Y6GeSe5 (C2/m)
functional: DFT (r2SCAN)
Y 4d projected DOS at the Fermi level (states/eV per Y atom): 0.67
Ge 4s projected DOS at the Fermi level (states/eV per Ge atom): 0.004
Ge 4p projected DOS at the Fermi level (states/eV per Ge atom): 0.094
Se 4p projected DOS at the Fermi level (states/eV per Se atom): 0.069

Mg5AgIn2Ga2 (P4/mbm)
functional: DFT (r2SCAN)
Ag 4d projected DOS at the Fermi level (states/eV per Ag atom): 0.030
In 5s projected DOS at the Fermi level (states/eV per In atom): 0.079
In 5p projected DOS at the Fermi level (states/eV per In atom): 0.44
Ga 4s projected DOS at the Fermi level (states/eV per Ga atom): 0.078
Ga 4p projected DOS at the Fermi level (states/eV per Ga atom): 0.47

TmCu4Al8 (I4/mmm)
functional: DFT (r2SCAN)
Tm 5d projected DOS at the Fermi level (states/eV per Tm atom): 0.55
Cu 3d projected DOS at the Fermi level (states/eV per Cu atom): 0.070
Al 3p projected DOS at the Fermi level (states/eV per Al atom): 0.18

LaY4Al (P4/mmm)
functional: DFT (r2SCAN)
La 5d projected DOS at the Fermi level (states/eV per La atom): 0.71
La 4f projected DOS at the Fermi level (states/eV per La atom): 0.083
Y 4d projected DOS at the Fermi level (states/eV per Y atom): 0.67
Al 3p projected DOS at the Fermi level (states/eV per Al atom): 0.25